Computed values

Q: What does PBEsol give for CaSeF in C2/m?
A: The lowest optical phonon at the zone centre (negative if imaginary) is -32.05 cm⁻¹, the mean electronic relative permittivity is 4.084 and the long-wavelength refractive index (mean over directions) is 2.021.

Task: estimate the PET-OMat-S (machine-learned potential) result for GdScSn in I4/mmm.
Answer: lowest optical phonon at the zone centre (negative if imaginary) 59.59 cm⁻¹

Q: What does rVV10 give for Ti4Ta4TeSe3 in I4mm?
A: The lowest optical phonon at the zone centre (negative if imaginary) is 63.20 cm⁻¹.

Task: estimate the PET-OMat-S (machine-learned potential) result for MnCu$_{3}$Te$_{4}$ in P$\bar{4}$3m.
Answer: lowest optical phonon at the zone centre (negative if imaginary) 50.35 cm⁻¹